Calculated properties

compound  space group  system  method  result  experiment
ordered Hg0.5Cd0.5Te0.75Se0.25  No. 25  -  r²SCAN+rVV10  cell volume per atom 33.1 Å^3/atom  -
ordered K0.5Na0.5AgZnSiO4  No. 1  -  DFT (r2SCAN)  bulk modulus B_0 92 GPa  -
Nb  Pnma  -  DFT (r2SCAN)  weighted surface energy γ̄ (Wulff shape) 2.32 J/m²; surface area fraction of the dominant form on the equilibrium crystal shape 25 %; equilibrium morphology flatness 1.02; elongation of the crystal's equilibrium form 1.01; sphericity of the Wulff shape 0.96; formation energy at a particle size of 5 nm 0.358 eV/atom  Nb (Im-3m): mean surface energy = 2.1 J/m² (high temperature, near melting point)
YGaSn2  No. 51  treated as non-magnetic  DFT (r2SCAN)  E_form -0.28 eV/atom  -